{"compound": "Ga5P4As", "space_group": "Imm2, no. 44", "system": "at the lattice parameters of Al5P4As", "method": "HSE06", "calculated smallest direct gap [eV]": 2.301, "experimental value": "GaP0.8As0.2 (alloy, F-43m): smallest direct gap = 2.44 eV (polycrystal, 1e+17 carriers per cm³, 300 K, electroreflectance)"}